Simulation summary

When substitutional Cu in germanium (at the measured lattice, charge -1, spin 1, about C3v symmetry, nucleus: Ge with 4 Ge at 2.45 Å, 6.2 Å from the atom with the most spin, mean of 3 alike) is calculated with HSE06 (remark: the ground state is unsure; probably depends on the cell's size; sensitive to the k-mesh; the isotropic part lacks core polarization), the ⁷³Ge isotropic HF parameter a is -1.76 MHz and the ⁷³Ge dipolar hyperfine constant T (A∥ = a_iso + 2T) is -0.63 MHz.

We ran HSE06 on Ir on Ge's site in rutile GeO2 [P42/mnm] (charge 0, spin 1/2, about D2h symmetry, nucleus: Ge with 6 O at 1.86 to 1.92 Å, 2.92 Å from the atom with the most spin, mean of 2 alike) (remark: the isotropic part lacks core polarization) and found that its ⁷³Ge isotropic HF parameter a is 2.34 MHz and its ⁷³Ge dipolar hyperfine constant T (A∥ = a_iso + 2T) is -0.07 MHz.

We ran HSE06 on Se on Si's site in zinc-blende SiGe [F-43m] (an ordered alloy, charge +1, spin 1/2, about Td symmetry, nucleus: Ge with 4 Si at 2.40 Å, 7.69 Å from the atom with the most spin, mean of 12 alike) (remark: the isotropic part lacks core polarization) and found that its ⁷³Ge isotropic HF parameter a is -1.60 MHz and its ⁷³Ge dipolar hyperfine constant T (A∥ = a_iso + 2T) is -0.10 MHz.